{"formula": "alpha-CV₂", "case": "at 2.5 GPa", "xc": "r2SCAN", "D(E) averaged from about 0.4 eV below to about 0.4 eV above E_F [states/eV per atom]": 0.577}
{"formula": "OsS2Br12", "sg": "C2/m", "xc": "r2SCAN+rVV10", "harmonic mean of the directional hole effective masses [m₀]": 2.522, "largest local magnetic moment (spin contribution) [Bohr magnetons]": 1.301}
{"formula": "In₅Te₆", "sg": "C2/m", "case": "under biaxial strain of -1.5% in the (010) plane", "xc": "HSE06", "D(E) averaged from about 0.4 eV below to about 0.4 eV above E_F [states/eV per atom]": 0.263, "E(ε) − E(0) [meV/atom]": 3.115, "average in-plane stress (tensile positive) [GPa]": -1.032}
{"formula": "Mn₅Fe", "sg": "Cm", "case": "under biaxial strain of -0.8% in the (100) plane", "xc": "r2SCAN", "unit cell dimension a [Å]": 9.020, "unit cell dimension b [Å]": 2.430, "c lattice constant [Å]": 5.766, "calculated density [g/cm³]": 8.960, "average nearest-neighbor distance [Å]": 2.396, "shortest center-to-vertex distance in the Mn coordination polyhedron [Å]": 2.388}
{"formula": "Y₇Ni₂TeSe", "sg": "Imm2", "case": "+0.5% [001] uniaxial strain", "xc": "r2SCAN", "remark": "doubtful: the average over energy may be far from the value at the Fermi level itself, and can even change the other way", "D(E) averaged from about 0.4 eV below to about 0.4 eV above E_F [states/eV per atom]": 0.832}
{"formula": "CdHg₂ZnTe₄", "sg": "I-4", "xc": "PBEsol", "atomic volume [Å^3/atom]": 33}
{"formula": "Ni2AuZn", "sg": "P4/mmm", "case": "at 7.5 GPa", "xc": "PET-OMat-S (machine-learned potential)", "atomic volume [Å^3/atom]": 13}
{"formula": "KCrS₂O₈", "sg": "P-3", "xc": "WC", "largest local magnetic moment (spin contribution) [Bohr magnetons]": 2.657, "E_MAE (easy axis > 0) [meV/atom]": 0.001, "E_MCA/V (easy axis positive) [MJ/m³]": 0.012, "orbital magnetic moment of the most magnetic element [Bohr magnetons]": -0.044}
{"formula": "C8H7ClO2Ru", "sg": "P-1", "case": "+1% biaxial strain in the (001) plane", "xc": "LDA", "calculated band-gap energy [eV]": 2.5}
{"formula": "C₁₅H₇Cl₂N₄O₂", "sg": "P2₁/c", "xc": "r2SCAN+D3(BJ)", "wavenumber of the lowest-lying optical phonon at the Brillouin zone centre (negative if imaginary) [1/cm]": 25.34}
{"formula": "NaNbTe₂", "sg": "P-6m2", "xc": "HISS+SOC", "atomic volume [Å^3/atom]": 25}
{"formula": "AgAu₂CuIn₂", "sg": "P3m1", "case": "lattice parameters set to NiAu₂CuIn₂ values", "xc": "LDA", "D(E) averaged from about 0.2 eV below to about 0.2 eV above E_F [states/eV per atom]": 0.235}
{"formula": "InGa₂", "sg": "I4/mmm", "case": "+2% [100] uniaxial strain", "xc": "PET-MAD-S 1.6 (machine-learned potential)", "atomic volume [Å^3/atom]": 21}
{"formula": "Tl4MoS4", "sg": "P-43m", "xc": "MACE-MPA-0 (machine-learned potential)", "formation enthalpy [eV atom⁻¹]": -0.4}
{"formula": "Pb₄SnS₃Se₂", "sg": "I4/mmm", "case": "at 1 GPa", "xc": "revTPSS", "remark": "doubtful: the gap is so narrow that the bands may be crossed or inverted", "calculated direct gap E_g,dir [eV]": 0.072}
{"formula": "V₅Ga₄", "sg": "I4/mmm", "case": "(001) plane strained biaxially by +2.25%, remaining dimensions unchanged", "xc": "r2SCAN", "average nearest-neighbor distance [Å]": 2.604, "shortest center-to-vertex distance in the V coordination polyhedron [Å]": 2.578, "distance from vanadium to the furthest atom in its first coordination sphere [Å]": 3.024}
{"formula": "Fe₂AsI", "sg": "R3m", "case": "at 4.5 GPa", "xc": "rev-vdW-DF2", "D(E) averaged from about 0.2 eV below to about 0.2 eV above E_F [states/eV per atom]": 0.940, "average v_F [10⁵ m/s]": 1.657, "degree of spin polarisation around E_F [%]": 42.28, "largest local magnetic moment (spin contribution) [Bohr magnetons]": 1.902}
{"formula": "TaRuP", "sg": "Pnma", "xc": "BEEF-vdW", "remark": "doubtful: it includes the strain energy of another functional's geometry", "formation enthalpy [eV atom⁻¹]": -0.8}
{"formula": "nickel (Ni)", "observed": "band gap 0 eV (a metal, no gap)", "xc": "AM05", "calculated band-gap energy [eV]": 0.0}
{"formula": "WCo₃Si₅", "sg": "I-4m2", "xc": "GFN1-xTB (tight binding)", "polycrystalline shear modulus in the Voigt-Reuss-Hill approximation [GPa]": 52.39, "E_VRH [GPa]": 142.6, "elastic tensor component C11 [GPa]": 251.5, "elastic tensor component C12 [GPa]": 121.2, "elastic tensor component C13 [GPa]": 142.6, "elastic tensor component C33 [GPa]": 221.4}
{"formula": "C₄H₇BrINTe₂", "sg": "Cc", "xc": "HSE06", "calculated band-gap energy [eV]": 2.7}
{"formula": "Rb₂Se₅", "sg": "C2/m", "xc": "B1WC", "calculated band-gap energy [eV]": 1.7}
{"formula": "HfZrPdS6", "sg": "P1", "case": "+2% biaxial strain in the (010) plane, other dimensions held", "xc": "WC", "harmonic mean of the directional hole effective masses [m₀]": 0.791}
{"formula": "AcMnTeO6", "sg": "P-31c", "xc": "HSE03", "net magnetic moment μ [Bohr magnetons per atom]": 0.4}
{"formula": "Mg₄ZrAg₅", "sg": "P4/mmm", "case": "under biaxial strain of +1% in the (110) plane", "xc": "r2SCAN+rVV10", "D(E) averaged from about 0.2 eV below to about 0.2 eV above E_F [states/eV per atom]": 0.461}
{"formula": "GaNbF₈", "sg": "Amm2", "case": "lattice parameters set to InNbF₈ values", "xc": "r2SCAN+D3(BJ)", "calculated band-gap energy [eV]": 3.8}
{"formula": "La₄SeS₄", "sg": "C2/m", "xc": "PET-MAD-S 1.6 (machine-learned potential)", "compression modulus [GPa]": 55}
{"formula": "RbKPb2As2", "sg": "P3m1", "xc": "HSE06", "atomic volume [Å^3/atom]": 35}
{"formula": "CuOF", "sg": "Pna2₁", "xc": "r2SCAN+D3(BJ)", "net magnetic moment μ [Bohr magnetons per atom]": 0.2}
{"formula": "SbAl2NAs2", "sg": "Imm2", "xc": "PBEsol", "D(E) averaged from about 0.2 eV below to about 0.2 eV above E_F [states/eV per atom]": 0.296}
{"formula": "C₄H₆As₁₀", "sg": "P2₁/c", "xc": "HSE06+D3(BJ)", "calculated band-gap energy [eV]": 0.7}
{"formula": "Sb₄Te₃", "sg": "R-3m", "case": "-1.5% [11-20] uniaxial strain", "xc": "MACE-MPA-0 (machine-learned potential)", "E(ε) − E(0) [meV/atom]": 0.852, "uniaxial stress (+ tensile, − compressive) [GPa]": -0.545}